[HSE] NaGaO2 (space group Pna21): enthalpy of formation = -1.94 eV per atom
[r²SCAN] MnCu8 (space group I4/mmm): enthalpy of formation = 0.00 eV per atom
[r²SCAN0] La2Si3O9 (space group P6_3/m, #176): enthalpy of formation = -3.43 eV per atom
[r²SCAN] CuScS2 (space group P3m1, #156): enthalpy of formation = -1.49 eV per atom
[HSE] AgCuZnSiTe4 (space group I-4): enthalpy of formation = -0.31 eV per atom
[r²SCAN] La3BiS6 (space group R-3, #148): enthalpy of formation = -1.95 eV per atom
[HSE] Zr3GeO8 (space group I-42m, #121): enthalpy of formation = -3.12 eV per atom
[r²SCAN+rVV10] V2Si2O7 (space group P-1): enthalpy of formation = -2.84 eV per atom